Simulation summary

Q: What does r²SCAN+rVV10 give for the (100) surface of ScMnRuSi2 (I-4m2) (5.8 Å film)?
A: The work function is 4.42 eV.

Q: What does r²SCAN give for Zr4RuOs3Fe4Sn4 (No. 215)?
A: The energy of formation is -0.20 eV per atom.